Formula & Symmetry & Case & Functional & Result \\
\hline
B$_5$N$_3$P$_2$ & Imm2 & - & r2SCAN & enthalpy of formation -0.58 eV/atom \\
Cr2S3Se & P3m1 & at 4 GPa & HSE06+D3(BJ) & calculated direct band gap 0.932 eV \\
Cu$_3$AgCl$_4$ & I-42m & +1.6% (001) biaxial strain, out-of-plane dimension fixed & PBEsol & lowest optical phonon frequency at Γ (imaginary shown as negative) 26.29 1/cm \\
BaSn$_2$O$_3$ & C2/c & sheared by +2.25% between the [001] and [010] axes & vdW-DF2 & strain energy 0.564 meV atom⁻¹; shearing stress 0.337 GPa \\